Calculated properties

## Au₃Ag₂In₂Bi₃ (C2/m, #12), +3% [100]/[010] shear strain
PET-OMat-S (machine-learned potential) results
ΔE vs. the undeformed cell: 0.673 meV atom⁻¹
shear stress τ: 0.258 GPa